Calculated properties

compound & symmetry & case & theory & remark & surface energy per unit area [J/m2] \\
\hline
Rh$_5$Sn(010) surface & Cmmm, #65 & 11.6-Å-thick slab & N12 & doubtful: it includes the strain energy of another functional's geometry & 2.56 \\
Sc3PtGa2Al3 & P-62m & (10-10) surface, 5.8 Å film & HSE12 & doubtful: it includes the strain energy of another functional's geometry & 1.90 \\